Calculated properties

single Rh adatom on 0.25 ML I/Rh(111) | PBEsol (remark: the added element's arrangement is assumed) | distance to the closest Rh atom at the transition state for the easiest surface hop 2.42 Å | zTS − z_top(clean) for the lowest-barrier hop 0.01 Å | q_Bader(TS), lowest-barrier hop -0.04 e | absolute Hirshfeld spin moment of the adatom at the saddle point of the easiest hop 0.00 μB
the gas-phase dissociation IrCp(CNMe)⁺ → IrCp⁺ + CNMe, CNMe: methyl isocyanide | ωB97M-V//ωB97X-D3(BJ) (remark: not checked against measurements) | energy of dissociation at 0 K 3.22 eV
SiO₂ on Si₀.₇₅Ge₀.₂₅(001) pseudomorphic to Si, Si atom (bonded to 2 O at 1.64 to 1.65 Å and 2 Si at 2.31 to 2.33 Å; 0.9 Å into the Si0.75Ge0.25 from the interface) in a stack | PBEsol ΔSCF on HSE06 geometries (remark: atoms' shifts narrowly missed their lab check; one small model of the interface; the alloy is an ordered stand-in; the frozen core made Si's shifts 12% too large in test molecules) | Si 2p core-level shift with respect to the mean binding energy in the Si₀.₇₅Ge₀.₂₅ interior 1.48 eV | Si 2p core-level shift in the initial-state approximation, referenced to the mean line inside the Si₀.₇₅Ge₀.₂₅ 0.77 eV | Si 2p binding-energy shift due to final-state effects (reference: average line inside the Si₀.₇₅Ge₀.₂₅) 0.71 eV
decomposition of surface-bound AlHCl₂ to surface-bound AlHCl and chlorine adatom on Co(0001) | r²SCAN+rVV10//rev-vdW-DF2 (remark: this method puts whole depositions too far uphill; a bond is so stretched that an adsorbate may be little more than its pieces) | ΔE of reaction with adsorbates at infinite separation -0.06 eV
α-cristobalite SiO₂(101) surface with 4.9 single silanols/nm², etch step (*O)SnF3 + HCl(g) → *OH + SnClF3(g) (HCl breaking the last Sn-O back bond; once the site has reacted with 2 HF; Sn in place of the reacting Si atom; the site also has a dative bond to *OH), 1.63 nm² surface cell | r²SCAN+rVV10 | calculated HOMO–LUMO gap of the thin slab before the step, including surface states 5.62 eV | calculated gap between the highest occupied and lowest unoccupied levels of the thin slab, surface states included, after the step and loss of any gaseous product 6.56 eV
gas-phase reaction Fe(CO)4(PH3) → Fe(CO)4 + PH3 | a collision-limit estimate on r²SCAN-D4//PBE0-D3(BJ) (remark: not checked against measurements; a ground state's spin is unsure) | log₁₀ of the upper-bound high-pressure-limit rate coefficient in s⁻¹ at 200 °C 2.8 | log₁₀ of the upper-bound high-pressure-limit rate coefficient in s⁻¹ at 300 °C 5.7 | log₁₀ of the upper-bound high-pressure-limit rate coefficient in s⁻¹ at 400 °C 7.7
reaction Al(CH3CH(CH2)CH3)2(CH3)* → Al(CH3CH(CH2)CH3)2* + CH3* on Al-terminated γ-TiAl(110) | optB88-vdW//rev-vdW-DF2 (remark: the same calculation in rev-vdW-DF2 missed its lab check) | activation energy from the adsorbed reactant 0.02 eV | energy of the activated complex relative to the reactant in the gas phase -1.21 eV
Si DB backed by three O atoms near the Si₀.₅Ge₀.₅(001)/SiO₂ interface, Si₀.₅Ge₀.₅ strained to Si, 3.6 Å into the amorphous SiO2 from interface 2, total charge 0, reaction: Si• + H2 → Si-H + H | HSE06 (remark: one path at one site in one model; this method missed its lab check) | energy barrier from the initial state to the transition state 0.46 eV | reverse activation energy 0.16 eV | reaction energy 0.31 eV
amorphous indium gallium zinc oxide with an atomic ratio of In:Ga:Zn = 2:2:1, random O atom, defectless | r²SCAN with a full core hole (remark: such values missed their lab check; a learned potential made the glass) | mean O K-edge absorption onset over 32 sites (cross-section threshold 0.25 Mb, 1 eV broadening, calibrated to the measured ZnO peak) 531.86 eV | oxygen K-edge X-ray absorption threshold, lowest of 32 sites, taken where the cross section reaches 0.25 Mb with 1 eV broadening and calibration against the measured peak of ZnO 530.84 eV | onset energy E_onset of the O K absorption edge at 0.25 Mb (largest of 32 site values, 1 eV broadening, calibrated against the measured ZnO peak) 533.35 eV | SD (1σ) of the O K-edge XANES onset energy over 32 sites 0.51 eV | mean O K-edge onset energy of the 7 sites coordinated by 2 In and 1 Ga (at a cross section of 0.25 Mb, 1 eV broadening, aligned to the experimental ZnO peak) 531.77 eV | mean O K-edge onset energy of the 3 sites coordinated by 3 In and 1 Zn (at a cross section of 0.25 Mb, 1 eV broadening, aligned to the experimental ZnO peak) 531.81 eV
an SnS-type monolayer of SnTe, at +2% biaxial strain, relaxed from a polar start | PBEsol (remark: not checked against measurements) | absolute VBM position (referenced to the vacuum above) -4.258 eV | CBM energy referenced to the top-surface vacuum level -3.552 eV
vacant N site near the junction of Si₃N₄ with the (001) surface of Si, interface 2, depth 0.2 Å into a-Si₃N₄, 3 silicon neighbors | HSE06 (remark: one site in one model; a metastable level; this method missed its lab check) | charge transition level above the Si VBM for +3 → +2, at the fixed geometry of the initial charge state 0.34 eV | E_relax after vertical transition (+3 → +2) 0.27 eV | charge transition level above the Si VBM for +2 → +3, at the fixed geometry of the initial charge state -0.25 eV | E_relax after vertical transition (+2 → +3) 0.32 eV | mass-weighted displacement ΔQ between charge states +3 and +2 2.1 amu^½ Å
clean (110) surface of tungsten, tetrakis(dimethylamido)hafnium adsorbed on a full inhibitor layer of hexafluoroacetylacetone (enol) (bound by Hhfac → C5HO2F6* + ½ H2; 2.0 per nm²), less one molecule per cell,, 1.48 nm² supercell | transition-state theory on optB88-vdW//r²SCAN+rVV10 (remark: not checked against measurements; with estimated vibrations) | kB T² d ln k_des/dT for molecular desorption at 250 °C 1.54 eV | decadic logarithm of the molecular desorption rate constant in s⁻¹ at 150 °C 5.3 | decadic logarithm of the molecular desorption rate constant in s⁻¹ at 250 °C 8.8 | decadic logarithm of the molecular desorption rate constant in s⁻¹ at 350 °C 11.2